With r²SCAN, we obtain for BaGdCuTe₂Se in Cmcm an energy of formation of -1.59 eV/atom. With r2SCAN+U, we obtain for RbFeSiO₄ in Pna2₁ an energy of formation of -2.44 eV/atom. With HSE, we obtain for K2LiGaF6 in Fm-3m an energy of formation of -2.98 eV/atom. With r2SCAN+rVV10, we obtain for Tl₂Pt₃S₄ in P4₂/m an energy of formation of -0.46 eV/atom. With r²SCAN, we obtain for HgSb₂O₆ in P3̄1m an energy of formation of -1.28 eV/atom. With r2SCAN+rVV10, we obtain for KBiThS4 in Pmc21 an energy of formation of -1.50 eV/atom. Calculations on ScMnGe in P6̄2m with GGA-PBE yield an energy of formation of -0.55 eV/atom. Calculations on YAgCd₂Te₄ in P3m1 with r2SCAN+rVV10 yield an energy of formation of -0.77 eV/atom. Calculations on Sc₃GaC in Cmcm with r²SCAN yield an energy of formation of -0.68 eV/atom. Calculations on CaFe₂AsP in P4/mmm with r²SCAN yield an energy of formation of -0.66 eV/atom. Calculations on PrSiB₃ in I4̄m2 (spin polarisation off) with GGA-PBE yield an energy of formation of -0.49 eV/atom. Calculations on Ba₂Co₂As₂Cl in I4/mmm with r2SCAN+rVV10 yield an energy of formation of -1.15 eV/atom. With r²SCAN, we obtain for Nd₃Pd₃Bi₄ in R3 an energy of formation of -0.91 eV/atom. Calculations on PbMoTeO₆ in P4̄2₁m with r²SCAN yield an energy of formation of -1.59 eV/atom. Calculations on Na₁₂BaSr₄ in P6̄m2 with r²SCAN yield an energy of formation of 0.02 eV/atom. With r2SCAN+rVV10, we obtain for LiSbF6 in R-3 an energy of formation of -2.78 eV/atom.